Computed values

Calculations on Ni2Al3 (P-3m1) (D5₁₃, shear plane (0001), shear direction [-12-10], other five stress components held at zero) with r2SCAN (remark: the indices depend on the axes' setting, which may be turned 180° about c from the usual one) yield a distance between the Al-Al neighbours that the load stretches most (at 0% shear strain) of 2.723 Å, a distance between the Al-Al neighbours that the load stretches most (at 1.4% shear strain) of 2.741 Å, a distance between the Al-Al neighbours that the load stretches most (at 3.5% shear strain) of 2.769 Å, a distance between the Al-Al neighbours that the load stretches most (at 7% shear strain) of 2.822 Å, a distance between the Al-Al neighbours that the load stretches most (at 10.5% shear strain) of 2.883 Å and a distance between the Al-Al neighbours that the load stretches most (at 14% shear strain) of 2.958 Å.